Calculated properties

| crystal | symmetry | case | method | remark | result |
|---|---|---|---|---|---|
| YSi | Cmcm, no. 63 | complex of the oxygen interstitial and an yttrium vacancy defect, in a hole beside the vacant site | r2SCAN | probably only metastable against splitting into two defects | relaxation volume (192-site supercell) 5.0 Å³; distance from the defect atom to the nearest Y atom 2.14 Å; distance from the O defect atom to the center of the vacant site 2.52 Å; Bader charge of the O defect atom -1.36 e |
| nitrided SiO2 film on the polar 4H-SiC surfaces | - | C atom (bonded to 1 H at 1.11 Å and 3 Si at 1.86 to 1.90 Å; bonded to the added H; 1.1 Å into the 4H-SiC from the interface at the C face (000-1) of 4H-SiC) at interstitial H (charge 0; spin moment 1 μB; 2.1 Å into the 4H-SiC from the interface at the C face (000-1) of 4H-SiC) in a stack | PBEsol ΔSCF on HSE06 geometries | atoms' shifts narrowly missed their lab check; one small model of the interface; the mean of any spin-split line | core-level C 1s binding-energy shift (relative to the mean line inside the 4H-SiC without the defect) 0.15 eV |
| (010)-oriented β-Ga2O3 with a hydroxylated surface (terminal OH: 5.8 × 10¹⁴ cm⁻², bridging OH: 5.8 × 10¹⁴ cm⁻²) | - | surface Ga atom (bonded to 4 O, and to S of the adsorbate; 1.9 Å below the adsorbate-free surface's top heavy atom) beside the adsorbed product of the step OH* + H2S → SH* + H2O, coverage 0.73 per nm² | HSE06 ΔSCF on r²SCAN+rVV10 geometries | its lab check passed, but had no case like this; its calibration, in a metal, may not carry over; the product may have lower forms | core-level Ga 2p3/2 binding energy (from the vacuum level of the adsorbate-free surface, calibrated to one measured line) 1122.71 eV |
| CdI2-type HfS2 | - | rhenium-on-hafnium substitution | r²SCAN+rVV10 | - | distance from the Re atom to its nearest neighbour, S (charge -1) 2.46 Å; displacement of the Re atom from the lattice site (charge -1) 0.06 Å; distance from the Re atom to its nearest neighbour, S (charge -2) 2.43 Å; displacement of the Re atom from the lattice site (charge -2) 0.25 Å |
| amorphous indium gallium zinc oxide with an atomic ratio of In:Ga:Zn = 5:1:3 | - | O atom (bonded to 2 In and 2 Zn at 1.91 to 2.23 Å) (the lower in coupling of 2 such), defect-free, quenched sample 5 | r²SCAN with semicore states | such values missed their lab check; a learned potential made the glass | quadrupole coupling C_Q of ¹⁷O -1.22 MHz |
| cassiterite (SnO2) | - | complex of a gallium-on-tin substitution and an oxygen vacancy defect, charge +2, spin 1/2, about Cs symmetry, nucleus: Sn with 6 O at 2.02 to 2.21 Å, 2.21 Å from the atom with the most spin | DD-PBE0 on HSE06 geometries | the isotropic part lacks core polarization | isotropic ¹¹⁹Sn hyperfine coupling a 98.9 MHz; axial ¹¹⁹Sn hyperfine coupling b (A∥ = a + 2b) 4.65 MHz |
| a-InGaZnO4 model prepared by cooling at 3 K/ps | - | In atom (neighbours O at 2.04, 2.05, 2.09, 2.17 and 2.24 Å; nearest metal Ga at 3.06 Å; 2.64 Å from the defect) at interstitial H (charge +1; as a hydroxyl; nearest metals Ga at 2.4 Å, Zn at 2.5 Å, In at 2.6 Å, In at 3.1 Å and Zn at 3.1 Å) | HSE06 ΔSCF on r²SCAN geometries | not checked against measurements; a learned potential made the glass; without the cell's charged background, about 0.2 eV higher per unit of positive charge | core-level In 3d binding-energy shift (relative to its element's mean in the defect-free film) 0.00 eV |
| CHCHCCH(O)CH2CHCC adsorbed on Rh(100) | - | - | rev-vdW-DF2 | this method missed its lab check | formation energy (against CH4(g), H2O(g) and H2(g)) 7.73 eV |
| reaction in water in which H2O2, acting with the F⁻ anion, oxidizes the Si–Ge bond of Si(OH)3-GeH3 (a molecular model of SiGe) | - | 3 further explicit waters, etchant at 1 mol/L, its parts already together, multistep oxidation | ωB97M-V/SMD//B3LYP-D4 | this method missed its lab check | Gibbs energy of the product complex relative to the separated reactants (25 °C) -475.2 kJ/mol |
| NbSi2 | P6222, no. 180 | bismuth-on-silicon substitution | RPBE on r²SCAN geometries | not checked against measurements | solution energy (against bulk Bi and bulk Si) 2.97 eV |
| MgO | Fm-3m | Ni on Mg's site, charge +1, spin 1/2, about D4h symmetry, nucleus: Mg with 6 O at 2.08 to 2.11 Å, 4.23 Å from the atom with the most spin, mean of 2 alike | r²SCAN on HSE06 geometries | - | quadrupole coupling eQVzz/h of ²⁵Mg 0.28 MHz; net spin on the atom (in its Voronoi cell) 0.006 electrons |
| amorphous oxide of In and Ga in the atomic ratio 1:1 | - | O atom (bonded to 2 In and 1 Ga; 3.72 Å from the defect) at interstitial H (charge -1; as a hydroxyl; nearest metals Ga at 2.3 Å, Ga at 2.6 Å, In at 2.6 Å, In at 2.9 Å and Ga at 3.1 Å) | HSE06 on r²SCAN geometries | such values missed their lab check; a learned potential made the glass; metals trap two of the electrons, and in HSE06 such forms are almost never as stable as charge +1; includes a lasting rearrangement of the glass | quadrupole coupling C_Q of ¹⁷O 4.70 MHz |